Q: What does HSE06 on r2SCAN geometries give for a Zn atom (neighbours O at 1.92, 2.00, 2.01 and 2.02 Å; nearest metal Zn at 2.92 Å; 3.98 Å from the defect) at an O vacancy with one H 2.9 Å away (charge 0; as H on metal; the missing O was bonded to 3 In and 1 Ga; the metals nearest to the vacant site are In at 1.8 Å, In at 2.2 Å, Ga at 2.2 Å, In at 3.4 Å and In at 3.6 Å) in InGaZnO4 (amorphous) (remark: not checked against measurements; a learned potential made the glass; it may ionize in a larger cell; the isotropic part lacks core polarization; this form is never the stable one in HSE06)?
A: The isotropic ⁶⁷Zn hyperfine coupling is 13.3 MHz, the principal ⁶⁷Zn hyperfine value (smallest in size) is 12.8 MHz, the principal ⁶⁷Zn hyperfine value (middle in size) is 12.9 MHz and the principal ⁶⁷Zn hyperfine value (largest in size) is 14.3 MHz.